Computed values

According to r2SCAN meta-GGA, intermetallic LaMg₁₀Pd₂ (#69) has a bulk modulus of 49 GPa.
According to r2SCAN meta-GGA, intermetallic TiNi₇ (#187) has an interband ε2 (3 eV) of 20 and an interband ε2 (5 eV) of 8.9.
At the HSE06 hybrid DFT level, the calcium manganese bromide Ca₃MnBr₈ (#166) shows a computed band gap of 4.76 eV.
At the r2SCAN meta-GGA level, intermetallic Sr₃Ag₄Au₂ (#12) shows a resistivity times mean free path along worst axis of 28.2 ×10⁻¹⁶ Ω m².
At the r2SCAN meta-GGA level, the strontium phosphide SrP₃ (#12) shows a reflectance (450 nm) of 37 %, a reflectance (550 nm) of 35 %, a reflectance (633 nm) of 34 % and a reflectance (650 nm) of 34 %.
According to r2SCAN meta-GGA, RhSi₄P₄ (#1) (remark: metallic, and in good metals electrons carry most of the heat) has a bulk over shear modulus of 2.35, a longitudinal sound speed of 6.81 km/s, a transverse sound speed of 3.55 km/s, a mean sound speed of 3.97 km/s, a Debye temperature of 460 K and a minimum lattice thermal conductivity of 1.2 W/(m K).
At the r2SCAN meta-GGA level, the dysprosium cobalt silicide Dy₂Co₃Si₅ (#72) shows a mean Bader basin volume (Dy) of 14.9 Å³, a mean Bader basin volume (Co) of 14.0 Å³ and a mean Bader basin volume (Si) of 14.8 Å³.
At the r2SCAN meta-GGA level, intermetallic La₂Pd₉Al (#65) shows an interband ε2 (0.5 eV) of 44, an interband ε2 (0.75 eV) of 34, an interband ε2 (1 eV) of 37, an interband ε2 (1.25 eV) of 36, an interband ε2 (1.5 eV) of 31 and an interband ε2 (2 eV) of 23.
According to r2SCAN+rVV10, TlYSiS₄ (#11) has a hole mass (along b) of 0.61 m_e, a hole mass (at 11° from the normal to the ab plane) of 2.5 m_e and a hole mass (at 11° from a) of 3.8 m_e.
According to r2SCAN+U, the radium vanadium oxide Ra₃VO₅ (#140) has a hole mass (in the ab plane) of 39 m_e and a hole mass (along c) of 34 m_e.
According to r2SCAN+rVV10, C₁₂H₁₂N₂S₂ (#14) has a nearest neighbours (C–H) of 1.08 Å, a nearest neighbours (C–N) of 1.33 Å, a nearest neighbours (C–C) of 1.39 Å and a nearest neighbours (C–S) of 1.74 Å.
At the r2SCAN meta-GGA level, the calcium actinium aluminum oxide CaAcAl₃O₇ (#4) shows a field gradient Vzz (Ca) of -2.94 ×10²¹ V/m², a field gradient's asymmetry (Ca) of 0.88, a quadrupole coupling size (Ca) of 2.90 MHz, a highest NQR line (Ca) of 0.570 MHz, a field gradient Vzz (Ac) of -39.8 ×10²¹ V/m² and a field gradient's asymmetry (Ac) of 0.28.
At the r2SCAN+rVV10 level, NaScGeTe₃ (#11) shows an energy above hull of 48 meV/atom, a cohesive energy of 3.73 eV/atom, a density of 4.90 g/cm³ and a formation energy with spin-orbit coupling of -0.908 eV/atom.
At the r2SCAN shifted to the HSE06 gap + SOC level, the silver lead magnesium chloride Ag₂PbMgCl₆ (#146) shows a refractive index at long wavelengths of 1.94, an electronic permittivity of 3.76, a refractive index at 589 nm of 1.99, a birefringence at long wavelengths of 0.029, a birefringence at 589 nm of 0.033 and a Abbe number of 24.
According to r2SCAN meta-GGA, Y5Ni2Te (I4/mcm) has an interband ε2 (3 eV) of 9.3 and an interband ε2 (5 eV) of 8.0.
According to r2SCAN+U+rVV10 shifted to the HSE06 gap, MnMo2F12 (P-1) has a refractive index at long wavelengths of 1.69, an electronic permittivity of 2.86, a refractive index at 589 nm of 1.76, a birefringence at long wavelengths of 0.083, a birefringence at 589 nm of 0.151 and an onset of direct absorption at 1 per μm of 2.35 eV.
According to r2SCAN+rVV10, C₁₃H₉FN₂O₄ (#4) has an electrons per atom (filled shells, N 2p) of 3.7, a band centre from the valence band top (filled shells, N 2p) of -5.66 eV, an electrons per atom (filled shells, F 2p) of 5.3 and a band centre from the valence band top (filled shells, F 2p) of -5.02 eV.
At the r2SCAN meta-GGA level, the magnesium nickel arsenide MgNi₂As (#63) shows a states at the Fermi level per eV per atom of its element (Ni 3d) of 0.53, a states at the Fermi level per eV per atom of its element (As 4s) of 0.034 and a states at the Fermi level per eV per atom of its element (As 4p) of 0.42.
According to r2SCAN meta-GGA, Ba₅Ge₃F (#140) has an interband ε2 (0.5 eV) of 3.6, an interband ε2 (0.75 eV) of 2.3, an interband ε2 (1 eV) of 1.7, an interband ε2 (1.25 eV) of 6.3, an interband ε2 (1.5 eV) of 14 and an interband ε2 (2 eV) of 15.
According to r2SCAN meta-GGA, intermetallic Hf₅GaSn₃ (#193) has a formation energy of -0.53 eV per atom.
At the r2SCAN meta-GGA level, intermetallic Ag₂Al (#62) shows a colour CIELAB (L*) of 85, a colour CIELAB (a*) of 2, a colour CIELAB (b*) of 2 and a colour CIELAB (C*) of 3.
At the r2SCAN meta-GGA level, the iron nickel boride Fe₂NiB (#82) shows a site moments (Ni) of 0.63 μB and a site moments (B) of -0.16 μB.
At the r2SCAN meta-GGA level, Cr₆BC₃ (#38) shows a states at the Fermi level per eV per atom of its element (Cr 3d) of 0.77, a states at the Fermi level per eV per atom of its element (B 2p) of 0.10 and a states at the Fermi level per eV per atom of its element (C 2p) of 0.084.
According to r2SCAN meta-GGA, MgCuIn4 (I4/mcm) has an elastic constant (C11) of 92.8 GPa, an elastic constant (C12) of 30.2 GPa, an elastic constant (C13) of 39.2 GPa, an elastic constant (C33) of 93.0 GPa, an elastic constant (C44) of 22.7 GPa and an elastic constant (C66) of 21.5 GPa.